Calculated properties

Within LAK on r2SCAN geometries, an In atom (bonded to 5 O at 2.04 to 2.31 Å) in amorphous InGaZnO4 quenched at 3 K/ps (pristine structure from quench run 7) (remark: such values missed their lab check, which had only other elements; a learned potential made the glass) is found to have a quadrupole coupling C_Q of ¹¹⁵In of 289 MHz.